r²SCAN predicts that Ge substituting for Nb in fergusonite LaNbO4 (space group C2/c) (1 in 4) has a net spin magnetic moment per cell of 1 Bohr magnetons and a largest atomic spin magnetic moment of 0.161 Bohr magnetons.

PBEsol gives a neutral Se vacancy defect in a sheet of PdSeO3 (40 atoms per supercell) a net spin magnetic moment per cell of 2 Bohr magnetons and a largest atomic spin magnetic moment of 0.415 Bohr magnetons.

PBEsol predicts that substitutional Pd on the Ni site in γ-Ni2SiO4 (site fraction 1/8) (remark: doubtful) has a net spin magnetic moment per cell of 12 Bohr magnetons.

HSE06 predicts that the neutral Co self-interstitial in CoZnSnO4 (space group Imma, no. 74) (28 atoms per supercell) has a net spin magnetic moment per cell of 13.78 Bohr magnetons and a largest atomic spin magnetic moment of 2.631 Bohr magnetons.

PBEsol gives substitutional C on the N site (5-fold site) in Li4Sr3Ge2N6 (space group C2/m, no. 12) (site fraction 1/18) a net spin magnetic moment per cell of 1 Bohr magnetons and a largest atomic spin magnetic moment of 0.370 Bohr magnetons.

WC gives substitutional Cu on the Te site in α-TeO2 (space group P4_12_12, no. 92) (site fraction 1/16) (remark: doubtful: the moment doesn't fit the electron count, so bands are partly filled on this k-mesh) a net spin magnetic moment per cell of 0.814 Bohr magnetons and a largest atomic spin magnetic moment of 0.080 Bohr magnetons.

r²SCAN gives a neutral N vacancy defect (site 2 of 8) in YSc4In3N8 (space group Pm, no. 6) (32 atoms per supercell) (remark: doubtful: the moment doesn't fit the electron count, so bands are partly filled on this k-mesh) a net spin magnetic moment per cell of 0.721 Bohr magnetons and a largest atomic spin magnetic moment of 0.074 Bohr magnetons.

rMS-RPBEl predicts that a neutral Ba vacancy defect (8-fold site) in BaBr2F8 (space group I-4, no. 82) (44 atoms per supercell) has a net spin magnetic moment per cell of 2 Bohr magnetons and a largest atomic spin magnetic moment of 0.122 Bohr magnetons.

r2SCAN+D3(BJ) predicts that As substituting for Se (site 2 of 3) in Cd7Se6Te (space group I-4m2) (1 in 12) (remark: doubtful) has a net spin magnetic moment per cell of 0.402 Bohr magnetons and a largest atomic spin magnetic moment of 0.164 Bohr magnetons.

r²SCAN gives substitutional Hg on the In site in MgAg2InF7 weberite (site fraction 1/4) a net spin magnetic moment per cell of 1 Bohr magnetons and a largest atomic spin magnetic moment of 0.345 Bohr magnetons.

r2SCAN+D4 predicts that neutral antisite Sb on the Al sublattice in InAlAsSb (space group P-4m2, no. 115) (32 atoms per supercell) (remark: doubtful) has a net spin magnetic moment per cell of 0.222 Bohr magnetons and a largest atomic spin magnetic moment of 0.038 Bohr magnetons.

HSE06 predicts that a neutral P vacancy defect (site 2 of 3) in Ga4P3Sb (space group R3m, no. 160) (32 atoms per supercell) (remark: doubtful) has a net spin magnetic moment per cell of 0.250 Bohr magnetons and a largest atomic spin magnetic moment of 0.047 Bohr magnetons.

LDA gives substitutional Co on the Ru site in a sheet of RuI3 (site fraction 1/8) (remark: doubtful) a net spin magnetic moment per cell of 0.002 Bohr magnetons and a largest atomic spin magnetic moment of 0.005 Bohr magnetons.

LDA predicts that substitutional As on the Te site in Ga2Se2Te (space group I4_1md, no. 109) (site fraction 1/6) has a net spin magnetic moment per cell of 1 Bohr magnetons and a largest atomic spin magnetic moment of 0.823 Bohr magnetons.

WC predicts that substitutional Au on the Ni site in hexagonal perovskite BaNiO3 (site fraction 1/6) has a net spin magnetic moment per cell of 1 Bohr magnetons and a largest atomic spin magnetic moment of 0.311 Bohr magnetons.

PBEsol predicts that Ge substituting for Bi in CaBiS2Cl (space group C2/m) (1 in 6) has a net spin magnetic moment per cell of 1 Bohr magnetons and a largest atomic spin magnetic moment of 0.159 Bohr magnetons.